Computed values

[PBEsol] Ti2SSe3, 2D sheet: E_form = -1.17 eV atom⁻¹
[PBEsol] MnTiHfSr3O9 (P3m1) (remark: doubtful): effective mass of electrons = 0.69 mₑ
[HSE12s] C10H24Cu2N4O8 (P-1), at 8 GPa (remark: not the ground state; doubtful): orientationally averaged effective hole mass (harmonic average) = 1.714 mₑ
[r2SCAN+D3(BJ)] Ga2O2ClBr (Pmm2): E_form = -1.71 eV atom⁻¹
[HSE06] LaPt3Ge (P4mm): DOS near EF (about ±0.2 eV) = 0.512 states/eV per atom, G_VRH = 57.17 GPa, polycrystalline Young's modulus (Hill) = 150.6 GPa, C11 = 205.4 GPa, C12 = 89.69 GPa, C13 = 108.5 GPa
[HSE06] SnBePb2Te4 (P2/m) (remark: doubtful: it includes the strain energy of another functional's geometry): E_form = -0.19 eV atom⁻¹
[PBEsol] AlLiYLa (P4mm): E_form = -0.17 eV atom⁻¹
[r2SCAN+D3(BJ)] HfZr2S6 (C2/m): average volume per atom = 22.5 Å3/atom
[BEEF-vdW] Sb4S3 (R-3m): average volume per atom = 28.2 Å3/atom
[PBEsol] C10H8I2N2Ni (C2/c) (remark: doubtful): orientationally averaged effective hole mass (harmonic average) = 4.684 mₑ
[PBEsol] PdHf5 (Cmmm): average volume per atom = 20.1 Å3/atom
[HSE03] PtTaS4 (P2/m), at 1 GPa: DOS near EF (about ±0.2 eV) = 0.465 states/eV per atom